Computed values

A neutral hydrogen vacancy defect in H₄MnO₂Br₂ [C2/m, No. 12] (supercell of 36 atoms) was studied in DD-RSH-CAM (remark: not the ground state; doubtful), where its theoretical widest gap near the Fermi level equals 3.893 eV. H substituting for O in Sr4IrO6 [R-3c] (1 in 24) was studied in HSE06, where its theoretical widest gap near the Fermi level equals 1.724 eV, its theoretical gap between filled and empty levels equals 1.337 eV, its net spin moment of the cell equals 3 μB and its largest spin moment on one atom equals 0.579 μB. Within M06-2X, gallium aluminum antimonide (Ga₆AlSb₇) [Cm, No. 8] is found to have a theoretical widest gap near the Fermi level of 3.239 eV and a theoretical gap between filled and empty levels of 3.239 eV. Within B3LYP, GdVO4 [I41/amd] is found to have a theoretical widest gap near the Fermi level of 4.765 eV, a theoretical gap between filled and empty levels of 4.765 eV and a largest spin moment on one atom of 6.942 μB. Germanium replacing antimony (next to 1 Al, 1 Ga and 2 In) in indium gallium aluminum antimonide (InGaAlSb₃) [Cm, No. 8] (site fraction 1/18) was studied in HSE06, where its theoretical widest gap near the Fermi level equals 0.881 eV and its theoretical gap between filled and empty levels equals 0.000 eV. A neutral oxygen vacancy defect (2-fold site) in thallium aluminum molybdenum oxide (TlAlMo₂O₈) [P3̄m1, No. 164] (supercell of 36 atoms) was studied in evGW0@r²SCAN (remark: doubtful), where its theoretical widest gap near the Fermi level equals 4.149 eV. Cd₇ZnSe₅Te₃ [Pm, No. 6] was studied in SCAN+rVV10, where its theoretical widest gap near the Fermi level equals 0.716 eV and its theoretical gap between filled and empty levels equals 0.716 eV. Within DD-r²SCANH, a neutral Te vacancy in Na6OTe2 [P-3m1] (27-atom cell) is found to have a theoretical widest gap near the Fermi level of 1.597 eV and a theoretical gap between filled and empty levels of 1.132 eV. Rhodium replacing copper in 3R delafossite YCuO₂ (doped with 25% rhodium) was studied in HSE06, where its theoretical widest gap near the Fermi level equals 1.546 eV, its theoretical gap between filled and empty levels equals 1.546 eV and its net spin moment of the cell equals 2 μB. Experiment gives undoped YCuO2 (phase not stated) an optical gap of 3.5 eV. Within HSE06, Se substituting for I in KICl2 [R-3m] (1 in 7) (remark: doubtful: the run may have ended in a false, metastable or unconverged electronic or spin state) is found to have a theoretical widest gap near the Fermi level of 1.889 eV and a theoretical gap between filled and empty levels of 0.000 eV. Within HISS, cubic CaSiO₃ perovskite [Pm3̄m, No. 221] is found to have a theoretical widest gap near the Fermi level of 7.324 eV and a theoretical gap between filled and empty levels of 7.324 eV. Within HSE06, CsCuSe [Cmcm] is found to have a theoretical widest gap near the Fermi level of 2.692 eV and a theoretical gap between filled and empty levels of 2.692 eV.